Task: estimate the RPBE on r2SCAN geometries result for Rh migration by the vacancy mechanism in Al in Fm-3m (on Al's site, paired with a vacancy of Al) (remark: the same calculation in r2SCAN missed its lab check on differences between solutes).
Answer: activation energy for diffusion including vacancy formation, thermal equilibrium vacancies 1.86 eV and extrinsic diffusion activation energy (fixed vacancy concentration) 1.31 eV